Computed values

Calculations on tetragonal yttrium cobalt boride Y$_2$Co$_{14}$B (space group P4$_2$/mnm) with r2SCAN meta-GGA yield a partial DOS of Y 4d states at E$_F$ per eV and Y atom of 0.44, a partial DOS of Co 3d states at E$_F$ per eV and Co atom of 0.83 and a partial DOS of B 2p states at E$_F$ per eV and B atom of 0.26.